First-principles data

Calculations on one impact of a neutral 25 eV Ar atom on two-dimensional WS2 monolayer (incident along the normal, on a line that passes 1.08 Å from S at the top and 1.12 Å from W 1.6 Å below the top, slab at 0 K, depths below the host's highest atom, negative above it) with r2SCAN molecular dynamics (remark: one trajectory, not a mean) yield a kinetic energy of the projectile at t = 67.4 fs of 1.86 eV, a kinetic energy of the projectile at t = 85.5 fs of 3.60 eV, a kinetic energy of the projectile at t = 100.3 fs of 4.51 eV, a kinetic energy of the projectile at t = 127 fs of 5.19 eV and a kinetic energy of the projectile at t = 140 fs of 5.23 eV.